## (010)-oriented BiSb3Se3Te3 surface (Cm, #8), 6.3 Å film
PET-OMat-S (machine-learned potential) results
surface energy: 0.35 J m⁻²

## (11-20)-oriented ordered Mg0.5Zn0.5S0.5Se0.5 surface (P3m1, #156), 4.0 Å film
HSE06@PBE results
theoretical energy band gap: 4.11 eV

## ordered BaSe0.5S1.5 (P1, #1)
DFT-PBE results
density ρ: 4.021 g cm⁻³
mean nearest-neighbour distance: 2.529 Å
lattice parameter a: 4.856 Å
lattice parameter b: 5.264 Å
lattice parameter c: 8.450 Å
mean S NN distance: 2.179 Å

## Si4Ge3C (P-43m, #215), neutral vacant C site, 32-atom cell, from the pure elements
PET-MAD-S 1.6 (machine-learned potential) results
formation energy: 0.90 eV

## RhCo2Ni (Pmm2), Ru substituting for Co (next to 6 Co, 2 Ni and 4 Rh), 25% Ru
DFT (LDA) results
DOS near EF (about ±0.4 eV): 1.464 states/eV per atom
spin polarisation near the Fermi level: -12.70 %
net spin magnetization integrated over the cell: 7.171 μB
maximum spin magnetic moment on a single atom: 1.587 μB

## (100)-oriented YRu2Si2 surface (I4/mmm, #139), 8.3 Å film
DFT-PBEsol results
surface energy: 2.47 J m⁻²

## marcasite-type FeSe2 (Pnnm), Ir substituting for Fe, 1 in 8
DFT (LDA) results
remark: doubtful: it includes the strain energy of another functional's geometry
substitution energy E_sub: 0.80 eV

## ordered AlSb0.75As0.25 (P-43m, #215)
DFT-PBE results
formation energy from the elements: -0.22 eV/atom

## L12 Fe3Ga (Pm-3m), (111) surface, 8.3 Å film
r2SCAN+rVV10 results
net spin moment: 1.90 μB/atom

## Ru4GeB (P4mm, #99)
optB86b-vdW results
V/N: 13.2 A^3/atom

## CoPt, thin (001)-oriented layer, about 9 Å thick ({10-10} on the underlying hexagonal axes), with Si for the outermost Pt
PW91 results
net spin moment: 0.64 μB/atom

## (110)-oriented zinc-blende AlN surface, 9.3 Å film
DFT-PBE results
VBM depth below vacuum: 5.70 eV
observed: AlN (P63mc): ionisation energy = 9.5 eV (air-exposed epitaxial film, unchanged after sputter and anneal, synchrotron ARUPS)

## WMoSSe3 (P3m1), neutral W-on-Se antisite (site 2 of 3), 24-atom cell
rev-vdW-DF2 results
net spin magnetization integrated over the cell: 1.999 μB
maximum spin magnetic moment on a single atom: 1.130 μB

## KRb2Au3Sb2 (R-3m, #166)
DFT-PBEsol results
CBM effective mass: 0.29 m_e

## (100)-oriented CsLaCdN2 surface (Cmc21, #36), 7.4 Å film
PBE+D4 results
VBM depth below vacuum: 2.48 eV

## IrCu3Al8 (C222, #21), Al-site Zn (next to 11 Al, 2 Cu and 2 Ir), 3.12% Zn
DFT-PBE results
DOS near EF (about ±0.4 eV): 0.386 states/eV per atom

## V2NbBC2 (P3m1)
DFT-PBE results
DOS near EF (about ±0.4 eV): 0.513 states/eV per atom
mixing energy relative to V2NbC3 and V2NbB3 in the P-3m1 structure: 18.13 meV/atom

## hexagonal Laves phase HfAl2, neutral antisite Hf on the Al sublattice (site 1 of 2), 36-atom cell, Al-rich
DFT-PBEsol results
remark: doubtful: it includes the strain energy of another functional's geometry
formation energy: 3.07 eV

## Fe3Co2Ni (P4/mmm, #123)
PET-OMat-S (machine-learned potential) results
bulk modulus: 164 GPa

## (10-10)-oriented HfZr2N3 surface (P-3m1, #164), 11.0 Å film
DFT-PBE results
DOS near EF (about ±0.2 eV): 0.361 states/eV per atom

## In6Al (C2/m, #12), neutral vacant Al site, 35-atom cell
DFT-PBE results
DOS near EF (about ±0.4 eV): 0.466 states/eV per atom

## MnP-type VAs (Pnma), (100) surface, 11.7 Å film
DFT-PBEsol results
remark: doubtful: it includes the strain energy of another functional's geometry
surface energy: 2.48 J m⁻²

## CuO (P42/mmc)
DFT-PBEsol results
lattice parameter a: 2.891 Å
lattice parameter c: 5.103 Å

## (010)-oriented PdNiGe2 surface (P21/m, #11), 5.2 Å film
DFT-PBEsol results
remark: doubtful
DOS near EF (about ±0.2 eV): 0.425 states/eV per atom